According to r2SCAN, a Mo interstitial in monoclinic hafnium oxide in No. 14 (remark: the spin is unsure; a lower state may be missing) has an on-site magnetic moment of Mo in the -1 charge state, integrated over the PAW sphere of 0.90 μ_B.